Computed values

We ran PBEsol on Ba4F4I3Cl (I4mm) and found that its mean electron mass is 0.49 electron masses.
When La3BiAl4O12 (Im-3m) is calculated with r2SCAN, the mean electron mass is 1.18 electron masses.
When Ba8HfZrO12 (R-3) is calculated with PBEsol, the mean electron mass is 5.91 electron masses.
When In5GaAl2P8 (Fmm2) is calculated with PBE, the mean electron mass is 0.10 electron masses.